DFT results

Formula & Space group & Method & Result \\
\hline
TaV$_3$N$_3$ & #12 & r2SCAN meta-GGA & density 8.848 g/cm³; mean distance to the nearest neighbour 2.038 Å; mean distance from V to its 4 nearest neighbours 2.059 Å; mean distance from Ta to its 4 nearest neighbours 2.097 Å \\
Sc8FeRu3Pd4 & I4/mmm & r2SCAN meta-GGA & density 7.032 g/cm³; mean distance to the nearest neighbour 2.768 Å; lattice constant a 6.497 Å; lattice constant c 12.80 Å; mean distance from Ru to its 8 nearest neighbours 2.758 Å; mean distance from Fe to its 8 nearest neighbours 2.739 Å \\
ZrNi$_5$Pt$_3$ & #44 & r2SCAN meta-GGA & density 13.40 g/cm³; mean distance to the nearest neighbour 2.594 Å; lattice constant a 3.719 Å; lattice constant b 8.096 Å; lattice constant c 7.984 Å; mean distance from Pt to its 12 nearest neighbours 2.667 Å \\
Pt$_4$SnGe$_3$Se$_4$ & #1 & HSE06 hybrid DFT & density 10.49 g/cm³; mean distance to the nearest neighbour 2.494 Å; lattice constant a 6.065 Å; lattice constant b 6.094 Å; lattice constant c 6.138 Å; mean distance from Sn to its 4 nearest neighbours 2.582 Å \\